1. BaPd2InGa [P4/nmm]: DFT (r2SCAN) ρλ product along the least favorable axis 26.2 ×10⁻¹⁶ Ω m²